First-principles data

Formula & Case & Method & Remark & Result \\
\hline
free-standing (011) slab of polar orthorhombic (Pca21) HfO$_2$ with 8 cation layers & c as polar axis, peroxo groups on both surfaces from 1 additional O per 37 Å² on each & r²SCAN+rVV10 & not checked against measurements; includes the effect of the field from its faces' net charge; it may have no barrier to the lower form; rough, as the bare film leaves this phase; only metastable & ΔE per O added as peroxide (from bare film + O$_2$, ΔE < 0 favourable) 0.826 eV \\
free-standing (101) slab of polar orthorhombic (Pca21) ZrO$_2$ with 8 cation layers & polar axis ∥ c, double-sided H$_2$O adsorption at 3 per 37 Å² per face & LDA on r²SCAN+rVV10 geometries & the same calculation in r2SCAN+rVV10 missed its lab check; includes the effect of the field from its faces' net charge; it may have no barrier to the lower form; only metastable & ΔE per adsorbed H$_2$O with respect to the clean film (negative when adsorption is favored) -1.780 eV \\